DFT results

## magnesium niobium nitride (Mg$_{2}$NbN$_{3}$) (space group P2$_{1}$/c, No. 14)
r²SCAN results
density: 4.83 g/cc
atomisation energy per atom: 5.27 eV per atom

## Zr$_{4}$AsTe$_{5}$ (space group C2/m, No. 12)
the bands' velocities (r2SCAN, with PBEsol's spin-orbit correction) results
plasma energy ħω_p calculated with r2SCAN, including any SOC shift: 2.14 eV

## cryolite-type Na$_{3}$CrF$_{6}$
r2SCAN+U results
remark: the magnetic order is undecided
net magnetization: 0.30 μB/atom

## Sc$_{3}$Ru$_{2}$Au intermetallic (space group P4/mmm, No. 123)
r2SCAN, with independent particles results
k$_{film}$(365 nm): 2.17
film refractive index at 365 nm: 3.06

## ZnIn$_{2}$GeN$_{4}$ (space group I$\bar{4}$2m, No. 121)
strained cells' levels (r2SCAN, without spin-orbit coupling) results
valence-band deformation potential: 1.3 eV

## ordered In$_{0.25}$Al$_{0.75}$N (space group Cm, No. 8)
r²SCAN results
average volume per atom: 11.6 Å3/atom

## Li$_{2}$FeScSi$_{4}$O$_{12}$ (space group C2, No. 5)
r2SCAN+U results
density: 3.23 g/cc
energy relative to competing phases: 2 meV atom⁻¹

## calcium zinc oxide (CaZn$_{2}$O$_{3}$) (space group Cmc2$_{1}$, No. 36)
r²SCAN results
largest principal value of the r2SCAN BTE lattice thermal conductivity tensor at room temperature: 10.70 W m⁻¹ K⁻¹

## cesium thallium oxide (Cs$_{4}$Tl$_{2}$O) (space group R$\bar{3}$m, No. 166)
r2SCAN, for the best-conducting or the mean polarisation results
remark: above a zero of ε1 at 0.35 eV that is too damped to count
lowest plasmon energy for the most conductive or the average polarisation: 4.97 eV

## Bi4Se2S (space group R-3m)
Meep, on r2SCAN+D4 results
wire-grid polarizer extinction ratio at 193 nm: 3.6 dB
wire grid polarizer transmission (193 nm): 18 %

## cesium chromium nitride (CsCrN$_{2}$) (space group Fd$\bar{3}$m, No. 227)
r²SCAN results
site magnetic moment (max.): 0.99 Bohr magnetons
magnetisation μ$_{0M}$: 0.17 T
absolute DOS spin polarization at E$_{F}$: 83 %
ferromagnetic stabilization energy relative to the lowest competing magnetic order: 30 meV per magnetic atom

## Sc6Ni2Cd (space group Immm)
r2SCAN, for the best-conducting or the mean polarisation results
remark: above a zero of ε1 at 0.54 eV that is too damped to count
lowest plasmon energy for the most conductive or the average polarisation: 13.01 eV